Computed values

Formula & Method & d_min(Cu-Cu) [Å] \\
\hline
Σ17(530) coincidence site lattice boundary between fcc copper grains tilted symmetrically about [001] & r²SCAN & 2.28 \\